Calculations on vacancy-mediated migration of scandium in RhSi (Pnma, no. 62) (Rh-substitutional, in a pair with V_Rh, axes chosen so that c > a > b) with r²SCAN (remark: not checked against measurements) yield a vacancy–solute binding energy, positive for attraction of 0.48 eV.
Calculations on the recoil ejection of Ga(OH) from the surface of rearranged form of amorphous InGaZnO4 with OH (kick along the outward normal to the group Ga(OH) as a whole, which has 3 Ga-O bonds to the surface and whose Ga lies 2.48 Å below the highest atom, 1.16 nm² cell at 0 K, one trajectory after a recoil of 16.61 eV, the departing fragment being the kicked atoms with any ligands that hung on them, less any that have broken away) with r2SCAN molecular dynamics (remark: may be off, as the trajectory didn't conserve energy well; a learned potential made the glass) yield a peak restoring force F_max on the ejecting fragment of 5.42 eV/Å and a rise of the departing fragment at the peak restoring force of 1.26 Å.
With r2SCAN+rVV10, we obtain for a C atom (in C2H6Al; bonded to 3 H and Al; one of 2 alike) of reacted AlMe3 (split into C2H6Al (on O) and C2H6 (with CH3 from the slab, with no bond to the surface)) on α-cristobalite SiO2(101) with 4.9 OCH3 per nm² (coverage 0.61 per nm²) (remark: other products may be lower) a length of the shortest carbon–hydrogen bond of 1.09 Å, a longest C–H bond of 1.10 Å, a d(C–Al) of 1.96 Å and a height above the topmost non-hydrogen atom of the adsorbate-free surface of 0.7 Å.
With HSE, we obtain for W on Hf's site next to a vacancy of Zr in HfZrO4 (Pc) (polar orthorhombic phase, Hf and Zr in alternate (001) planes, charge -3, spin 1/2, about C1 symmetry, nucleus: W with 7 O at 1.77 to 2.50 Å, part of the defect and with the most spin) (remark: transition-metal guests' couplings missed their lab check; the orbital term is left out, and may be large; the isotropic part lacks core polarization; in a test radical the isotropic part was over 25% off the all-electron value) an axial hyperfine parameter b for ¹⁸³W (with A∥ = a + 2b) of -33.3 MHz.
Calculations on an In atom (neighbours O at 2.14, 2.14, 2.15, 2.40 and 2.49 Å; H at 1.80 Å; nearest metal In at 3.16 Å; 1.8 Å from the defect) at an O vacancy holding one H (charge +1; as H on metal; the missing O was bonded to 3 In; nearest metals In at 2.0 Å, In at 2.5 Å, In at 3.2 Å, In at 3.3 Å and Ga at 3.5 Å) in a-In–Ga–Zn–O with cation ratio In:Ga:Zn = 3:2:1 with r²SCAN (remark: such values missed their lab check, which had only other elements; a learned potential made the glass) yield a quadrupole coupling constant C_Q of ¹¹⁵In of -325 MHz and a η (EFG) of 0.28.
With harmonic transition-state theory on r2SCAN+rVV10//rev-vdW-DF2, we obtain for H2O* → OH* + H* on Rh(111) with 2.5 Me-amd per nm² (1.57 nm² cell, Me-amd: N,N'-dimethylacetamidinate) (remark: the same calculation in rev-vdW-DF2 missed its lab check on clean surfaces' barriers; the slab's lower magnetic state isn't used) a log10 of the forward rate coefficient in s⁻¹ at 200 °C of 4.2, a log10 of the forward rate coefficient in s⁻¹ at 300 °C of 5.3, a log10 of the forward rate coefficient in s⁻¹ at 400 °C of 6.2 and a log10 of the reverse rate constant in s⁻¹ at 300 °C, per site at unit coverages of 5.0.
Calculations on gold substituting for silicon in 3C-SiC (3C polytype, charge +2, spin 1/2, about C3v symmetry, nucleus: C with 3 Si at 1.88 to 1.91 Å and 1 Au at 2.09 Å, 3.45 Å from the atom with the most spin, mean of 3 alike) with r2SCAN on HSE06 geometries yield a N↑ − N↓ in the atom's Voronoi cell of 0.066 electrons.
Calculations on a native oxygen interstitial in C-type Y2O3 (overall spin moment 0 μB when the defect charge is +2, 1 μB when it is +1) with r²SCAN (remark: one charge would lose its carrier to a band; the host also self-traps holes; such energies were too low in their lab check) yield an optical ionization energy (vertical) for hole detrapping from charge +2 of 3.38 eV.
With PBEsol with a finer k-mesh on r2SCAN+rVV10 geometries, we obtain for a shorted capacitor of polar (Pca21) HfO2 (111) between Ni(111) electrodes (6 cation planes thick, fcc Ni strained to fit the film, abrupt single-domain model, polarization counted from cubic fluorite) (remark: the same calculation in r2SCAN+rVV10 missed its lab check; includes any change in the interface's bonding) a change in electron Schottky barrier height on polarization reversal (P away from minus toward the electrode) of -0.03 eV.
Calculations on a hydrogen–strontium defect pair (H_i–Sr_Zr) in monoclinic ZrO2 (P21/c, no. 14) (charge -1, atom: Sr with 7 O at 2.29 to 2.46 Å, part of the defect) with r²SCAN yield a ground-state partial charge on strontium from Bader analysis of 1.59 e.
With PBEsol with a finer k-mesh on r2SCAN+rVV10 geometries, we obtain for a zero-bias MIM junction of FE HfO2(111) (Pca2_1) with Ru(0001) on both sides (6 cation planes thick, hcp Ru strained to fit the film, abrupt single-domain model, polarization counted from cubic fluorite, with 1/2 F added for each outermost cation at its top interface) (remark: not checked against measurements) an areal energy difference ΔE/A (polarised up minus polarised down) of -0.29 J m⁻².
With PBEsol + non-self-consistent spin-orbit coupling on rescaled r2SCAN geometries, we obtain for a freestanding 0.4-nm-thick (001)-oriented thin film of Pt2Si (I4/mmm, no. 139) (thickness 3 atomic layers, two Si-terminated surfaces, T = 300 K, I ∥ [010]) (remark: not checked against measurements) a width-normalized ballistic conductance of 1.44 G₀/nm, a ballistic electrical conductance divided by cross-section area of 0.282 ×10¹⁵ S/m², a ballistic conductance per unit area normalised by its bulk value of 0.587 and a conductivity relative to bulk at the same constant relaxation time of 0.392.
With RPBE//rev-vdW-DF2, we obtain for the Si3H8* → SiH3SiH2SiH2* + H* step on Si-terminated Mo3Si(110) at a N(CH3)2 precoverage of 3.7 nm⁻² (simulation cell of 1.35 nm² in the surface plane) (remark: not checked against measurements; the layer rearranges into a higher form than its reference, and a lower one may exist; an adsorbate has partly split; the search may have missed a lower arrangement of the layer) a reaction energy for separately adsorbed reactants and products of -0.16 eV.
With HISS, we obtain for a hydrogen interstitial defect in wurtzite BeO (overall spin moment 1 μB when the defect charge is 0, 0 μB when it is -1) (remark: one charge is never the lowest (negative U); such barriers missed their lab check, and real ones can be far lower) a classical barrier for electron capture at charge state 0 (configuration-coordinate diagram) of 0.95 eV, a non-radiative electron-capture barrier by Marcus theory, starting from charge state 0 of 0.69 eV, a classical barrier for hole capture at charge state -1 (configuration-coordinate diagram) of 1.12 eV and a ΔE_b for h⁺ capture (Marcus), initial charge state -1 of 0.69 eV.
Calculations on the gas-phase protolysis W((CH3)3CN)2(N(CH3)2)2 + HCOOH → W((CH3)3CN)2(N(CH3)2)(HCOO) + HN(CH3)2 with ωB97X-D3(BJ) yield a reacting W-N bond length in reactant 1 of 1.97 Å, a Mayer bond order in reactant 1 of the W–N bond involved in the reaction of 1.06, a W partial charge in the first reactant (Hirshfeld scheme) of 0.65 e, a length of the reacting H–O bond in the second reactant of 0.97 Å and a Mayer bond order of the reacting H-O bond in the second reactant of 0.95.
Calculations on Y/Mo co-doped tetragonal HfO2 (P42/nmc) with 6.25% Y and 3.12% Mo on the cation sites (stress-free, Hf29Y2MoO64 SQS supercell, one configuration) with r2SCAN+rVV10 (remark: this method missed its lab check) yield a relative energy (polar Pca2_1 phase = 0) of 41.7 meV per formula unit.
With r2SCAN+rVV10, we obtain for Y- and H-doped o-HfO2 (Pca2₁), Y on 6.25% of cation sites and H on 3.12% of anion sites (stress-free, Hf30Y2O62H2 SQS supercell, one configuration) a crystal volume per cation-sublattice site of 33.38 Å^3 and a mean polar off-site displacement of the anion sublattice from fluorite of 0.279 Å.
With B3LYP-D4/C-PCM, we obtain for the first saddle point along the Si–O bond-breaking path for SiF3-OSiH3 (SiO2 cluster model) + F⁻ in water (no further explicit waters, etchant at 1 mol/L, associative path; at this point: Si-F forms) (remark: the vibrations don't confirm a saddle) a d(Si–O) for the bond to the leaving group of 1.582 Å, an abs(ν_imag) of 29 cm⁻¹, an incipient Si–F bond length of 3.246 Å and an angle between the forming bond and the leaving-group bond of 179 °.
Calculations on CH3CH2I* → CH2CH2I* + H* on Ir(111) with 2.5 Me-amd per nm² (1.61 nm² cell, Me-amd: N,N'-dimethylacetamidinate) with RPBE//rev-vdW-DF2 (remark: the clean surface's cell may differ in width) yield a ΔΔE_TS (covered − clean, each vs. gas phase) of 1.27 eV.
Calculations on a Ga atom (bonded to 4 O; 3.57 Å from the defect) at an O vacancy holding one H (charge +1; as H on metal; the missing O was bonded to 3 Ga and 1 Zn; nearest metals Ga at 1.7 Å, Ga at 2.1 Å, Ga at 2.3 Å, Zn at 2.8 Å and Ga at 3.5 Å) in amorphous Ga-Zn oxide (Ga:Zn = 5:1) with r²SCAN (remark: not checked against measurements; a learned potential made the glass; without the cell's charged background, about 0.2 eV higher per unit of positive charge; with the core hole its sign may differ) yield a Ga 1s binding energy shift without final-state effects, relative to the Ga average in the defect-free film of 0.35 eV and an initial-state chemical shift of the Ga 1s XPS binding energy from the same atom's defect-free value of 0.50 eV.
With HSE, we obtain for Si on Hf's site near the interface of monoclinic HfO2(001) on amorphous SiO2 (5.8 Å into the monoclinic HfO2 layer from interface 1, 7-fold coordinated by O) (remark: one site in one model; a metastable level; its depth differs with its charge; this method missed its lab check; includes rebonding) a ΔQ (+1/0) of 12.2 amu^½ Å.
With optB88-vdW//rev-vdW-DF2, we obtain for SiHCl3* → SiCl3* + H* on Ni/Si-terminated NiSi(111) with 1.9 Cp/nm² preadsorbed (simulation cell of 1.54 nm² in the surface plane) (remark: the same calculation in rev-vdW-DF2 missed its lab check on clean surfaces' barriers; the saddle is mainly another motion than the bond's breaking) a barrier height from the adsorbed reactant to the transition state of 0.27 eV and a transition-state level on the energy profile, with the gas-phase reactant as zero of -0.40 eV.
With DD-RSH-CAM, we obtain for interstitial Au in ZnTe (F-43m) a closest gold–zinc distance, charge state +1 of 2.61 Å, a closest gold–zinc distance, charge state 0 of 2.67 Å and a closest gold–zinc distance, charge state -1 of 2.56 Å.
With RPBE//r2SCAN+rVV10, we obtain for the etch step HF(g) → F (on 3 Ni) + H (on 3 Ni) (HF breaking its H-F bond) on bare Ni(111) (0.83 nm² cell) (remark: not checked against measurements) an energy barrier from the adsorbed state of 0.63 eV, an apparent activation barrier relative to the separated reactants of 0.76 eV, an activation barrier in the reverse direction of 0.91 eV and an overall barrier height, max(E_j − E_i) for state j after state i of 0.76 eV.